Formula  Symmetry  Case  Functional  Remark  Result
Ti3SiGe  Cmcm  -  DFT (PBEsol)  -  elastic Debye temperature 440.3 K
TaFeP  Pnma  -  PBEsol+DMFT  -  largest lasting moment of a d shell in the paramagnet 0.096 μB; largest instantaneous moment of a d shell 1.659 μB; mass enhancement of the quasiparticles 1.204
SrAg2SnS4  I222  -1.6% uniaxial strain along [010]  hybrid DFT (HSE06)  -  volume 24.2 Å³/atom
CdZrSi2O7  C2  -  hybrid DFT (HSE06)  -  volume 12.4 Å³/atom
Pt7Ge2Si2  P3m1  on the lattice of Ir7Ge2Si2  vdW-DF-cx  -  calculated band gap 0.00 eV
ScSb3Se4TeS  Pm  pressure: 4.5 GPa  r2SCAN0  -  calculated band gap 1.01 eV
CaZn2O3  P3m1  -  DFT (PBEsol)  doubtful  mean electronic relative permittivity 4.549; long-wavelength refractive index (mean over directions) 2.133
Ti2Si5C7  R3m  -  PBEsol+DMFT  -  calculated band gap 1.10 eV
Sc2O2Se  P-3m1  -  HSEsol  -  calculated band gap 1.98 eV
CuAuInSn2  P3m1  -  DFT (PBEsol)  -  density of states within about 0.2 eV of the Fermi level 0.417 states/eV per atom
C28H20F4N6  P21/m  -  rVV10  -  lowest optical phonon at the zone centre (negative if imaginary) 22.48 cm⁻¹
Mo3Pd5  Pmm2  -  PET-OMat-S (machine-learned potential)  -  lowest optical phonon at the zone centre (negative if imaginary) 58.99 cm⁻¹
Al3B3N3SbP2  P31m  -0.75% (0001) biaxial strain  PET-OMat-S (machine-learned potential)  -  volume 12.4 Å³/atom
Au5Cd  P-62m  -  DFT (r2SCAN)  -  formation energy -0.10 eV/atom
PtAl5  P-3m1  using the NiAl5 cell parameters  DFT (PBEsol)  -  elastic constant C33 240.4 GPa; elastic constant C44 41.40 GPa; Poisson's ratio (Hill average) 0.343; longitudinal speed of sound in a polycrystal 5.750 km/s; transverse speed of sound in a polycrystal 2.814 km/s; elastic Debye temperature 383.2 K
CaSeO4  I41/a  -  AM05  -  calculated smallest direct gap 3.684 eV